Computed values

According to PET-OMat-S (machine-learned potential), Mg substituting for Sc (next to 2 As, 3 P and 1 Sb) in Sc6P3As2Sb in P-1 (1 in 18) has an energy of substitution of 2.21 eV.
According to DFT (r2SCAN), a neutral manganese-site vacancy (V$_\text{Mn}$) in MnCl$_{4}$ (manganese tetrachloride) in C2/c, No. 15 (in the manganese-rich limit, using a cell of 30 atoms) (remark: doubtful: it includes the strain energy of another functional's geometry) has a defect formation enthalpy ΔH$_{f}$ of 6.80 eV.
At the DFT (r2SCAN) level, the (11-20) surface of CoPtNi5 in R3m (5.1 Å film) (remark: doubtful: it includes the strain energy of another functional's geometry) shows a surface energy γ of 2.19 J m-2.
According to MACE-MPA-0 (machine-learned potential), Ni$_{3}$W$_{2}$MoP$_{3}$ in Amm2, No. 38 has a formation enthalpy of -0.45 eV atom⁻¹.
According to HSE06+D3(BJ), Sc$_{2}$YH$_{3}$I$_{6}$ in Cm, No. 8 has a theoretical band-gap energy of 2.91 eV.
At the SOGGA level, the (001) surface of Au8ZnAl2 in P-1 (13.2 Å film) (remark: doubtful: it includes the strain energy of another functional's geometry) shows a surface energy γ of 1.25 J m-2.
According to PET-MAD-S 1.6 (machine-learned potential), a calcium substitutional on copper (Ca$_\text{Cu}$) in stannite CdCu$_{2}$GeTe$_{4}$ (1/8 substitution) has an energy of substitution of -2.03 eV.
At the DFT (r2SCAN) level, NiHf$_{6}$Se$_{2}$ in P-62m, No. 189 shows a theoretical band-gap energy of 0.00 eV.
According to DFT (PBEsol), a (110)-oriented Zn$_{4}$NiMg$_{5}$ surface in P4/mmm, No. 123 (d$_{slab}$ = 6.7 Å) (remark: doubtful) has a near-Fermi-level density of states (DOS, window half-width ≈ 0.2 eV) of 0.453 states/eV per atom.
According to DFT (r2SCAN), CrY$_{3}$Mg$_{2}$S$_{8}$ in R-3m, No. 166 has a maximum local spin moment of 2.970 μB.
According to TM, Al$_{4}$ZnO$_{7}$ in C2/c, No. 15 has a theoretical largest energy gap near the Fermi level of 3.991 eV and a theoretical highest occupied to lowest unoccupied eigenvalue gap of 3.991 eV.
According to DFT (r2SCAN), a (110)-oriented ZnNiY$_{2}$ surface in P4/mmm, No. 123 (d$_{slab}$ = 4.8 Å) has an E$_{vac}$ − E$_{F}$ of 3.20 eV.
According to TM, a (11-20)-oriented Ir$_{3}$Ru surface in R-3m, No. 166 (d$_{slab}$ = 4.0 Å) has a near-Fermi-level density of states (DOS, window half-width ≈ 0.2 eV) of 1.186 states/eV per atom.
According to TPSS, a (110)-oriented ordered MgS$_{0.5}$Te$_{0.5}$ surface in I-42d, No. 122 (d$_{slab}$ = 4.3 Å) has a theoretical band-gap energy of 3.37 eV.
At the DFT (r2SCAN) level, a gold substitutional on magnesium (Au$_\text{Mg}$) in ordered Mg$_{0.5}$Zn$_{0.5}$S in P3m1, No. 156 (1/9 substitution) shows a cell spin magnetic moment of 0.999 μB and a maximum local spin moment of 0.271 μB.
According to hybrid DFT (HSE06), BeO (beryllium oxide) in Pm-3n, No. 223 has a theoretical largest energy gap near the Fermi level of 7.100 eV and a theoretical highest occupied to lowest unoccupied eigenvalue gap of 7.100 eV. As measured, BeO (P63mc) has a band gap of 10.59 eV (ground-state structure, not zinc-blende; at Γ).
According to DFT (PBEsol), the (001) surface plane of LaTaO$_{4}$ (lanthanum tantalate) in I4$_{1}$/a, No. 88 (d$_{slab}$ = 11.5 Å) has an IP of 6.86 eV.
At the HLE17 level, Al$_{2}$MgSe$_{4}$ in R-3m, No. 166 shows a reciprocal of the direction-averaged inverse hole effective mass of 1.040 m₀.
At the PET-OMat-S+D3(BJ) (machine-learned potential) level, an aluminum substitutional on gallium (Al$_\text{Ga}$) (site 4 of 5) in Ga$_{5}$InPAs$_{5}$ in Pm, No. 6 (1/10 substitution) shows an energy of substitution of -0.24 eV.
At the DFT (r2SCAN) level, CoFe$_{2}$B$_{2}$ in P4/mbm, No. 127 (remark: doubtful) shows a Voigt–Reuss–Hill shear modulus of 157.6 GPa, a Young's modulus (Voigt–Reuss–Hill average) of 388.1 GPa, an elastic stiffness coefficient c$_{11}$ of 439.6 GPa, an elastic stiffness coefficient c$_{12}$ of 151.7 GPa, an elastic stiffness coefficient c$_{13}$ of 162.3 GPa and an elastic stiffness coefficient c$_{33}$ of 344.1 GPa.
According to r2SCAN+rVV10, a (001)-oriented β-zinc molybdate surface (d$_{slab}$ = 9.7 Å) has a conduction band minimum below the vacuum level of 5.00 eV.
According to MACE-MPA-0 (machine-learned potential), In2AlNAs2 in I-4m2 has a Voigt–Reuss–Hill shear modulus of 29.59 GPa, a Young's modulus (Voigt–Reuss–Hill average) of 78.80 GPa, an elastic stiffness coefficient c$_{11}$ of 125.8 GPa, an elastic stiffness coefficient c$_{12}$ of 41.69 GPa, an elastic stiffness coefficient c$_{13}$ of 65.09 GPa and an elastic stiffness coefficient c$_{33}$ of 106.4 GPa.
According to DFT (PBEsol), La3IrPt2 in C2/m has a lowest optical phonon frequency at Γ (imaginary shown as negative) of 46.65 cm⁻¹.
At the DFT (r2SCAN) level, a neutral zinc-site vacancy (V$_\text{Zn}$) (site 2 of 2) in Zn$_{2}$Cd$_{3}$Mg$_{3}$S$_{8}$ in P-4, No. 81 (32-atom supercell) shows a cell spin magnetic moment of 2 μB and a maximum local spin moment of 0.368 μB.
According to DFT (r2SCAN), the (110) surface of Co2Ni2GeSi3 in Fmm2 (4.4 Å film) (remark: doubtful: it includes the strain energy of another functional's geometry) has a surface energy γ of 1.23 J m-2.
According to r2SCAN+SOC, a (001)-oriented Pb$_{3}$S$_{2}$I$_{2}$ surface in C2/m, No. 12 (d$_{slab}$ = 16.2 Å) has a conduction band minimum below the vacuum level of 4.27 eV.
According to DFT (r2SCAN), a lead substitutional on indium (Pb$_\text{In}$) (site 7 of 7) in In$_{7}$P$_{2}$As$_{4}$Sb in Cm, No. 8 (1/21 substitution) (remark: doubtful) has an energy of substitution of 1.31 eV.
At the DFT (r2SCAN) level, a (110)-oriented Zr$_{3}$Se surface in I-4, No. 82 (d$_{slab}$ = 7.8 Å) shows an E$_{vac}$ − E$_{F}$ of 3.23 eV.
At the r2SCAN+D3(BJ)-ATM level, a (010)-oriented InVF$_{3}$ surface in C2/m, No. 12 (d$_{slab}$ = 8.0 Å) shows a net spin moment of 0.50 μB per atom.
At the r2SCAN+D3(BJ)-ATM level, Al$_{3}$Pd$_{2}$RhHf$_{3}$ in P-62m, No. 189 shows a near-Fermi-level density of states (DOS, window half-width ≈ 0.2 eV) of 0.510 states/eV per atom.
At the LAK level, Ga$_{2}$Au$_{2}$ZrMg$_{2}$ in C2/m, No. 12 shows an optical reflectance for 589 nm light of 40.64 %, a n at 589 nm of 2.844, an extinction coefficient k at 589 nm of 2.095, a n at 193 nm of 1.076 and an extinction coefficient k at 193 nm of 2.003.
According to HSE12, the (110) surface of TiCoAl in Cmcm (10.9 Å film) (remark: doubtful: it includes the strain energy of another functional's geometry) has a surface energy γ of 2.69 J m-2.